DFT-HSE06 run on A-type La₂O₃, Fe dopant on a La site (Fe(La)), energetically preferred configuration in each charge state (remark: not checked against measurements) finished: transition level above valence band (+1/0) = 0.68 eV, pressure coefficient of the transition level's height above the valence band (+1/0) = -3 meV/GPa, pressure coefficient of the transition level's depth below the conduction band (+1/0) = 9 meV/GPa
DFT-HSE06 run on monoclinic HfO2 (P21/c), Al on Hf's site next to interstitial Li, in its lowest form at each charge (remark: not checked against measurements) finished: transition level above valence band (+1/0) = 0.64 eV, pressure coefficient of the transition level's height above the valence band (+1/0) = -12 meV/GPa, pressure coefficient of the transition level's depth below the conduction band (+1/0) = 12 meV/GPa
r²SCAN with HSE06 band edges run on rhombohedral AlF₃, Si dopant on a F site (Si(F)) (remark: an unsure finite-size correction; the host's gap may be too narrow) finished: transition level above valence band (+3/+2) = 4.69 eV, transition level below conduction band (+3/+2) = 5.83 eV, transition level above valence band (+2/+1) = 5.02 eV, transition level below conduction band (+2/+1) = 5.49 eV, transition level above valence band (-2/-3) = 10.17 eV, transition level below conduction band (-2/-3) = 0.34 eV
dielectric-dependent range-separated hybrid r²SCAN run on Ga-doped puckered GeSe monolayer, Ga on the Ge sublattice, free-standing (remark: such values missed their lab check) finished: transition level above valence band (+1/0) = 0.77 eV, transition level below conduction band (+1/0) = 1.88 eV, transition level relative to the vacuum level (+1/0) = -4.74 eV, transition level above valence band (0/-1) = 1.38 eV, transition level below conduction band (0/-1) = 1.27 eV, transition level relative to the vacuum level (0/-1) = -4.13 eV
DD-r²SCAN run on quartz (SiO₂) (P3₂21), vanadium dopant on a Si site, net magnetization 1 μB (q = 0), 2 μB (q = -1) finished: transition level above valence band (0/-1) = 5.96 eV, transition level below conduction band (0/-1) = 4.62 eV
r²SCAN with HSE06 band edges run on HfZrO4 (P-1), Bi on Hf's site, an ordered alloy (remark: spin-orbit coupling matters here, and is left out; the host's gap may be too narrow; this method missed its lab check) finished: transition level above valence band (+1/-1) = 1.94 eV, transition level below conduction band (+1/-1) = 3.44 eV
r²SCAN with HSE06 band edges run on α-Si3N4 (P31c), Zr on Si's site, on the 6c site with 4 N neighbours at a mean 1.74 Å (remark: less sure for a partly filled d or f shell; the host's gap may be too narrow) finished: transition level above valence band (0/-1) = 5.03 eV, transition level below conduction band (0/-1) = 1.10 eV
r²SCAN with HSE06 band edges run on rhombohedral YOF, interstitial B (Bᵢ) (remark: a lower state may be missing; the host's gap may be too narrow) finished: transition level above valence band (+1/0) = 4.52 eV, transition level below conduction band (+1/0) = 2.12 eV, transition level above valence band (-2/-3) = 5.75 eV, transition level below conduction band (-2/-3) = 0.89 eV
DD-r²SCAN run on InGaZnO4 (P2/m), Co on Ga's site, with its cations ordered, in its lowest form at each charge (remark: the spin is unsure; not checked against measurements) finished: transition level above valence band (+1/0) = 0.66 eV, pressure coefficient of the transition level's height above the valence band (+1/0) = 3 meV/GPa, pressure coefficient of the transition level's depth below the conduction band (+1/0) = 20 meV/GPa
DD-r²SCAN run on 3C-SiC (F4̄3m), Rh dopant on a Si site (Rh(Si)), energetically preferred configuration in each charge state (remark: the spin is unsure; not checked against measurements) finished: transition level above valence band (0/-1) = 2.34 eV, pressure coefficient of the transition level's height above the valence band (0/-1) = 7 meV/GPa, pressure coefficient of the transition level's depth below the conduction band (0/-1) = -9 meV/GPa
DD-RSH-CAM run on ferroelectric LiNbO₃ (R3c), Mo dopant on a Li site (Mo(Li)) (remark: less sure for a partly filled d or f shell; a charge may not be stable) finished: transition level above valence band (+4/+3) = 3.37 eV, transition level below conduction band (+4/+3) = 2.92 eV, transition level above valence band (+2/+1) = 5.02 eV, transition level below conduction band (+2/+1) = 1.27 eV, transition level above valence band (+1/0) = 5.12 eV, transition level below conduction band (+1/0) = 1.17 eV
G0W0 from r²SCAN + r²SCAN relaxation energies run on CuAu-ordered GaAlAs2 (P-4m2), interstitial P, an ordered alloy (remark: a lower state may be missing; a charge may not be stable; not converged with the cell's size; not checked against measurements) finished: transition level above valence band (+1/0) = 0.94 eV, transition level above valence band (0/-1) = 0.91 eV